With DFT (PBEsol), we obtain for LuZn2In in Fm-3m, cubic a formation energy from the elements of -0.24 eV per atom. Calculations on Na3LiSe2 in P-4m2, tetragonal with DFT (PBEsol) yield a formation energy from the elements of -1.06 eV per atom. Calculations on TiTaWAl in P4mm with rSCAN yield a formation energy from the elements of -0.25 eV per atom. With hybrid DFT (HSE06), we obtain for Ta2Pt3 in I4/mmm, tetragonal a formation energy from the elements of -0.76 eV per atom.